crystal & symmetry & functional & remark & result \\
\hline
chalcopyrite As$_{2}$GeMg & - & r2SCAN0 & - & calculated band gap 2.5 eV \\
trigonal CuPtSb$_{2}$ & P-3m1, #164 & DFT (PBEsol) & without LO-TO splitting & top optical phonon 217 cm⁻¹ \\
Rb2AsF5 & I4mm & DFT (PBEsol) & - & shear modulus (Hill average) 7.70 GPa; Young's modulus (Hill average) 20.23 GPa; elastic constant C11 30.17 GPa; elastic constant C12 11.20 GPa; elastic constant C13 12.51 GPa \\
CdGe2ZnO4 & Pm & MACE-MPA-0 (machine-learned potential) & - & highest zone-centre vibration of the computed cell 575.4 cm⁻¹ \\
tetragonal In$_{5}$N$_{6}$Sc & P-4m2, #115 & PET-OMat-S (machine-learned potential) & - & elastic constant C44 71.98 GPa; Poisson's ratio (Hill average) 0.313; longitudinal speed of sound in a polycrystal 5.593 km/s; transverse speed of sound in a polycrystal 2.917 km/s; elastic Debye temperature 386.8 K \\
monoclinic Li$_{5}$NbO$_{5}$ & C2/m, #12 & DFT (r2SCAN) & without LO-TO splitting & top optical phonon 737 cm⁻¹ \\
ScTiRh4Ge4 & Cmmm & TM & - & density of states within about 0.4 eV of the Fermi level 0.570 states/eV per atom \\
In3Ga3P4As2 & P3m1 & DFT (PBEsol) & - & bulk modulus 69 GPa \\
YSH & P-6m2 & PET-OMat-S (machine-learned potential) & - & volume 15 Å³ per atom \\
MgCd7S8 & P3m1 & DFT (r2SCAN) & - & volume 25 Å³ per atom \\
tetragonal Al$_{3}$PtRhRu & P4mm, #99 & DFT (PBEsol) & - & density of states within about 0.2 eV of the Fermi level 0.240 states/eV per atom; shear modulus (Hill average) 99.75 GPa; Young's modulus (Hill average) 258.9 GPa; elastic constant C11 307.3 GPa; elastic constant C12 188.1 GPa; elastic constant C13 138.0 GPa \\
HfCoNiSi2 & I-4m2 & GAM & - & lowest optical phonon at the zone centre (negative if imaginary) 180.3 cm⁻¹ \\
CsRb3Au2Bi2 & Pm & DFT (PBEsol) & - & volume 39 Å³ per atom \\
tetragonal Bi$_{2}$OSr$_{4}$ & I4/mmm, #139 & HSEsol & - & volume 31 Å³ per atom \\
monoclinic C$_{2}$TaZr$_{2}$ & C2/c, #15 & MACE-MPA-0 (machine-learned potential) & - & energy of formation -0.7 eV per atom \\
trigonal NbP$_{2}$V & P-3m1, #164 & HSEsol & - & calculated band gap 0.0 eV \\